## scheelite-type SrMoO4 (I41/a), Sb_Mo defect, 1 in every 4 substituted
PBEsol+U results
net spin moment of the cell: 1 μB
largest spin moment on one atom: 0.170 μB

## chalcopyrite ZnSiAs2, Hf_Zn defect, 25% Hf substitution
DFT-PBEsol results
remark: doubtful
net spin moment of the cell: 0.112 μB
largest spin moment on one atom: 0.037 μB

## corundum-type V2O3 (R-3c), Cl_O defect, 1 in every 24 substituted
HSE12s results
net spin moment of the cell: 33 μB
largest spin moment on one atom: 1.773 μB

## In6Al2P7Sb (R3m), Sn substituting for In (site 2 of 6), 1 in 18
DFT-HSE06 results
remark: doubtful
net spin moment of the cell: 0.000 μB
largest spin moment on one atom: 0.000 μB